Calculations on Mn substituting for Mg in MgO2 (Pa-3) (1 in 16) with PBEsol+U yield a net spin magnetization integrated over the cell of 5.001 μB and a largest local magnetic moment (spin contribution) of 4.633 μB.
With LDA, we obtain for a substitutional Ge impurity at the N site in Sn₂CN₂O (Pccn) (1 of 16 replaced) a net spin magnetization integrated over the cell of 1 μB and a largest local magnetic moment (spin contribution) of 0.420 μB.
With GGA-PBEsol, we obtain for a substitutional Cu impurity at the Mg site in In₂MgO₄ (Imma) (1 of 4 replaced) a net spin magnetization integrated over the cell of 1.074 μB and a largest local magnetic moment (spin contribution) of 0.658 μB.
Calculations on the neutral H interstitial in 1T-CrTe₂ (27 atoms per supercell) with rev-vdW-DF2 (remark: doubtful) yield a net spin magnetization integrated over the cell of 21.96 μB.
Calculations on a substitutional Cd impurity at the Mn site in MnCuTe₂ (P-4m2) (25% Cd substitution) with LDA (remark: doubtful: the smearing may have much effect on the result) yield a net spin magnetization integrated over the cell of 11.28 μB.
With LDA, we obtain for a substitutional Mn impurity at the Cu site in delafossite GaCuO₂ (14.3% Mn substitution) a net spin magnetization integrated over the cell of 4.074 μB and a largest local magnetic moment (spin contribution) of 4.110 μB.
Calculations on a substitutional Sb impurity at the Se site in CdCu₂SiS₂Se₂ (Fmm2) (1 of 8 replaced) with GGA-PBEsol (remark: doubtful: the moment doesn't fit the electron count, so bands are partly filled on this k-mesh) yield a net spin magnetization integrated over the cell of 0.555 μB and a largest local magnetic moment (spin contribution) of 0.089 μB.
With GGA-PBEsol, we obtain for a neutral vacant P site (site 2 of 5) in Ga₅In₃P₈ (Amm2) (32 atoms per supercell) (remark: doubtful: the moment doesn't fit the electron count, so bands are partly filled on this k-mesh) a net spin magnetization integrated over the cell of 0.851 μB and a largest local magnetic moment (spin contribution) of 0.077 μB.
Calculations on a substitutional As impurity at the S site (next to 3 Ag, 2 Ba and 1 Bi) in BiAg₅Ba₂S₆ (C2/m) (8.33% As substitution) with r²SCAN (remark: doubtful) yield a net spin magnetization integrated over the cell of 0.333 μB and a largest local magnetic moment (spin contribution) of 0.101 μB.
Calculations on a substitutional Pd impurity at the Cu site in stannite SnCdCu₂S₄ (I-42m) (1 of 8 replaced) with GGA-PBEsol (remark: doubtful) yield a net spin magnetization integrated over the cell of 0.323 μB and a largest local magnetic moment (spin contribution) of 0.114 μB.
With r2SCAN+rVV10, we obtain for neutral antisite Pt on the Ni sublattice (site 4 of 8) in Ni₁₂Pd₂PtFe (Pmm2) (32 atoms per supercell) (remark: doubtful) a net spin magnetization integrated over the cell of 26 μB.
With LDA, we obtain for Au substituting for W in 2H-WTe2 (P63/mmc) (1 in 8) (remark: doubtful) a net spin magnetization integrated over the cell of 0.176 μB and a largest local magnetic moment (spin contribution) of 0.106 μB.